{"compound": "BN(CH3)2 adsorbed on W(110)", "method": "r²SCAN+rVV10//rev-vdW-DF2", "remark": "the same calculation in rev-vdW-DF2 missed its lab check", "formation energy referenced to gas-phase BH3, NH3, CH4 and H2 [eV]": -1.16}